formula	symmetry	case	functional	remark	⁶⁹Ga quadrupole coupling constant [MHz]	spin-up minus spin-down electron count in the atom's Voronoi cell [electrons]
wurtzite GaN	P63mc	vacancy of N, charge +2, spin 1/2, about C3v symmetry, nucleus: Ga with 3 N at 1.89 to 1.90 Å, with the most spin, mean of 3 alike	r²SCAN on HSE06 geometries	this charge is never the stable one	80.8	0.154